{"compound": "trigonal Mg₂ZnSSe₂", "space_group": "#156", "method": "PET-MAD-S 1.6 (machine-learned potential)", "ΔE_f [eV/atom]": -1.30}
{"compound": "cubic Mo₆RuAl", "space_group": "#200", "method": "PET-MAD-S 1.6 (machine-learned potential)", "longitudinal wave speed c_L in a polycrystal [km/s]": 6.171, "transverse elastic wave velocity in the polycrystal [km/s]": 3.464, "θ_D from the mean sound velocity [K]": 463.7}
{"compound": "tetragonal Al₂At₃", "space_group": "#141", "method": "HSE06", "remark": "doubtful: the k-mesh, or the interpolation on it, may be too coarse", "density of states within about 0.2 eV of the Fermi energy [states/eV per atom]": 0.174}
{"compound": "hexagonal YAu₂Ga₃", "space_group": "#191", "method": "PBEsol", "calculated band gap [eV]": 0.00}
{"compound": "tetragonal WMo₂Pt", "space_group": "#131", "method": "EAM (force field)", "C44 [GPa]": 96.75, "Hill-averaged Poisson ratio": 0.321, "longitudinal wave speed c_L in a polycrystal [km/s]": 5.455, "transverse elastic wave velocity in the polycrystal [km/s]": 2.802, "θ_D from the mean sound velocity [K]": 368.9}
{"compound": "orthorhombic nitinol (TiNi)", "space_group": "#62", "method": "optB88-vdW", "calculated band gap [eV]": 0.00, "experiment": "TiNi (phase not stated): band gap 0 eV (metallic, no gap)"}
{"compound": "orthorhombic HfWB₂", "space_group": "#38", "method": "PET-OMAD-S (machine-learned potential)", "K_0 [GPa]": 249}
{"compound": "ScZrP2", "space_group": "P4/mmm", "method": "BEEF-vdW", "remark": "without LO-TO splitting", "top zone-centre optical mode [cm-1]": 332}